{"compound": "orthorhombic ordered Si0.5Ge0.5", "space_group": "Ama2, No. 40", "system": "uniaxial strain ε = +0.8% along [100]", "method": "DFT-LDA", "E_strain [meV per atom]": 0.632, "applied uniaxial stress (σ > 0 for tension) [GPa]": 1.225}
{"compound": "monoclinic ordered Sn0.5Ge0.5Si2N4", "space_group": "Pm, No. 6", "system": "-1% isotropic strain within the (001) plane", "method": "PET-OMat-S (machine-learned potential)", "E_strain [meV per atom]": 2.351, "mean in-plane normal stress in the tension-positive convention [GPa]": -3.211}
{"compound": "ZrPtS2Se2", "system": "sheet, +0.75% biaxial strain in its plane", "method": "GFN1-xTB (tight binding)", "remark": "doubtful: this method may have relaxed the cell to another structure than the given one", "E_strain [meV per atom]": 0.662, "avg. in-plane σ2D (tension > 0) [N/m]": 0.377}
{"compound": "orthorhombic VNbO4", "space_group": "Cmmm, No. 65", "system": "+3% isotropic strain within the (001) plane", "method": "MACE-MPA-0 (machine-learned potential)", "E_strain [meV per atom]": 15.93, "mean in-plane normal stress in the tension-positive convention [GPa]": 7.218}